RhRuSrSi2(100) (No. 119), 4.2 Å film by PBEsol+DMFT => maximum long-time d-shell magnetic moment in the paramagnetic phase 0.123 μ_B, maximum short-time (τ = 0) d-shell moment 1.425 μ_B, mass enhancement m*/m 1.115
ordered TiFeRhGa0.5Al0.5 (No. 115), neutral vacant Ti site (Va(Ti)) (site 2 of 2), 32-atom cell by PBEsol+DMFT => maximum long-time d-shell magnetic moment in the paramagnetic phase 0.970 μ_B, maximum short-time (τ = 0) d-shell moment 1.948 μ_B
Mg2Y3CrS8 (R-3m), Br substituting for S (next to 1 Mg and 3 Y), 1 in 16 by PBEsol+DMFT => maximum long-time d-shell magnetic moment in the paramagnetic phase 3.945 μ_B, maximum short-time (τ = 0) d-shell moment 4.052 μ_B
CoIr3Si2 (No. 26), neutral antisite Co on the Ir sublattice (Co(Ir)) (next to 8 Ir and 5 Si), 24-atom cell by PBEsol+DMFT => maximum long-time d-shell magnetic moment in the paramagnetic phase 0.515 μ_B, maximum short-time (τ = 0) d-shell moment 1.487 μ_B
Pd8Co (No. 139) by PBEsol+DMFT => maximum long-time d-shell magnetic moment in the paramagnetic phase 1.930 μ_B, maximum short-time (τ = 0) d-shell moment 2.022 μ_B
Cu3Ag2F8 (No. 12) by PBEsol+DMFT => maximum long-time d-shell magnetic moment in the paramagnetic phase 0.969 μ_B, maximum short-time (τ = 0) d-shell moment 0.986 μ_B
Mn3Ga2Al2, (100) film, about 8 Å thick (on the ordered crystal's own axes), with Tl for the outermost Al by PBEsol+DMFT => maximum long-time d-shell magnetic moment in the paramagnetic phase 3.285 μ_B, maximum short-time (τ = 0) d-shell moment 3.470 μ_B
Nb12Se3S (Fm-3) by PBEsol+DMFT => maximum long-time d-shell magnetic moment in the paramagnetic phase 0.037 μ_B, maximum short-time (τ = 0) d-shell moment 1.722 μ_B, mass enhancement m*/m 1.088
TiZrGe (No. 46) by PBEsol+DMFT => maximum long-time d-shell magnetic moment in the paramagnetic phase 0.094 μ_B, maximum short-time (τ = 0) d-shell moment 1.638 μ_B, mass enhancement m*/m 1.113
NiFe2Pt2Si2 (No. 8) by PBEsol+DMFT => maximum long-time d-shell magnetic moment in the paramagnetic phase 1.895 μ_B, maximum short-time (τ = 0) d-shell moment 2.346 μ_B
Fe4LuB (No. 191), O-on-B substitution (O(B)), 1 in 6 by PBEsol+DMFT => maximum long-time d-shell magnetic moment in the paramagnetic phase 1.702 μ_B, maximum short-time (τ = 0) d-shell moment 2.300 μ_B
CoLaGeN(100) (No. 129), 5.7 Å film by PBEsol+DMFT => maximum long-time d-shell magnetic moment in the paramagnetic phase 0.640 μ_B, maximum short-time (τ = 0) d-shell moment 1.500 μ_B, mass enhancement m*/m 1.864
Pt2Mo (No. 12) by PBEsol+DMFT => maximum long-time d-shell magnetic moment in the paramagnetic phase 0.126 μ_B, maximum short-time (τ = 0) d-shell moment 1.788 μ_B, mass enhancement m*/m 1.080
Ni10Si2SeS3 (Amm2) by PBEsol+DMFT => maximum long-time d-shell magnetic moment in the paramagnetic phase 0.087 μ_B, maximum short-time (τ = 0) d-shell moment 1.030 μ_B, mass enhancement m*/m 1.327
LuFe4Ge2 (P42/mnm), (100) surface, 3.5 Å film by PBEsol+DMFT => maximum long-time d-shell magnetic moment in the paramagnetic phase 2.243 μ_B, maximum short-time (τ = 0) d-shell moment 2.591 μ_B
Co7InMn4Si4 (No. 71), close pair by PBEsol+DMFT => maximum long-time d-shell magnetic moment in the paramagnetic phase 3.355 μ_B, maximum short-time (τ = 0) d-shell moment 3.539 μ_B
D019 PtCo3, neutral interstitial C (C(i)), 24-atom cell by PBEsol+DMFT => maximum long-time d-shell magnetic moment in the paramagnetic phase 0.917 μ_B, maximum short-time (τ = 0) d-shell moment 1.672 μ_B
CuFeK2C6N6 (No. 2) by PBEsol+DMFT => maximum long-time d-shell magnetic moment in the paramagnetic phase 0.731 μ_B, maximum short-time (τ = 0) d-shell moment 0.891 μ_B
ordered W0.5Mo0.5Ru2Ir (No. 38) by PBEsol+DMFT => maximum long-time d-shell magnetic moment in the paramagnetic phase 0.093 μ_B, maximum short-time (τ = 0) d-shell moment 1.766 μ_B
Rh6Fe2B (No. 225) by PBEsol+DMFT => maximum long-time d-shell magnetic moment in the paramagnetic phase 2.929 μ_B, maximum short-time (τ = 0) d-shell moment 3.086 μ_B
Ni2PdPt2Fe5 (No. 123), Co-on-Pt substitution (Co(Pt)), 25% Co by PBEsol+DMFT => maximum long-time d-shell magnetic moment in the paramagnetic phase 2.618 μ_B, maximum short-time (τ = 0) d-shell moment 2.813 μ_B
La2Ni4AgP3 (P-4m2), neutral La-on-Ni antisite (site 1 of 3), 30-atom cell by PBEsol+DMFT => maximum long-time d-shell magnetic moment in the paramagnetic phase 0.053 μ_B, maximum short-time (τ = 0) d-shell moment 1.000 μ_B
Ni4MnCa2As3 (No. 115) by PBEsol+DMFT (remark: not the ground state) => maximum long-time d-shell magnetic moment in the paramagnetic phase 3.656 μ_B, maximum short-time (τ = 0) d-shell moment 3.776 μ_B
NbTa3VC5 (No. 160), Mo-on-Ta substitution (Mo(Ta)) (site 3 of 3), 16.7% Mo by PBEsol+DMFT => maximum long-time d-shell magnetic moment in the paramagnetic phase 0.197 μ_B, maximum short-time (τ = 0) d-shell moment 1.768 μ_B
B2 GaRh(110), 6.4 Å film by PBEsol+DMFT => maximum long-time d-shell magnetic moment in the paramagnetic phase 0.058 μ_B, maximum short-time (τ = 0) d-shell moment 1.176 μ_B, mass enhancement m*/m 1.087
RhBr3 (C2/m), sheet, 1 layer by PBEsol+DMFT => maximum long-time d-shell magnetic moment in the paramagnetic phase 0.031 μ_B, maximum short-time (τ = 0) d-shell moment 1.130 μ_B
NiCa6As2(10-10) (No. 189), 6.8 Å film by PBEsol+DMFT => maximum long-time d-shell magnetic moment in the paramagnetic phase 0.048 μ_B, maximum short-time (τ = 0) d-shell moment 0.851 μ_B, mass enhancement m*/m 1.033
SnFe2Sr3O9 (No. 147) by PBEsol+DMFT => maximum long-time d-shell magnetic moment in the paramagnetic phase 3.806 μ_B, maximum short-time (τ = 0) d-shell moment 3.960 μ_B
CdCN2 (cadmium carbodiimide) (No. 166), Mn-on-Cd substitution (Mn(Cd)), 6.25% Mn by PBEsol+DMFT => maximum long-time d-shell magnetic moment in the paramagnetic phase 4.800 μ_B, maximum short-time (τ = 0) d-shell moment 4.821 μ_B
Sc3CoCu2 (Cmmm) by PBEsol+DMFT => maximum long-time d-shell magnetic moment in the paramagnetic phase 0.249 μ_B, maximum short-time (τ = 0) d-shell moment 1.444 μ_B
Ba2FeNbO6 (barium ferroniobate) (No. 225), neutral vacant Fe site (Va(Fe)), 40-atom cell by PBEsol+DMFT (remark: not the ground state) => maximum long-time d-shell magnetic moment in the paramagnetic phase 3.904 μ_B, maximum short-time (τ = 0) d-shell moment 4.042 μ_B
Mg2Rh (I4/mmm) by PBEsol+DMFT => maximum long-time d-shell magnetic moment in the paramagnetic phase 0.020 μ_B, maximum short-time (τ = 0) d-shell moment 0.929 μ_B, mass enhancement m*/m 1.039